Calculations on monoclinic NaZn(BH4)3 (P2_1/c, #14) with r2SCAN yield an electrons per atom (filled shells, Zn 3d) of 10, a band centre from the valence band top (filled shells, Zn 3d) of -4.71 eV, an electrons per atom (filled shells, B 2p) of 2.9, a band centre from the valence band top (filled shells, B 2p) of -1.24 eV, an electrons per atom (filled shells, H 1s) of 1.0 and a band centre from the valence band top (filled shells, H 1s) of -2.59 eV.
With r2SCAN+rVV10, we obtain for monoclinic NaTl2In3I6 (C2/m, #12) an electrons per atom (filled shells, I 5p) of 5.3 and a band centre from the valence band top (filled shells, I 5p) of -2.06 eV.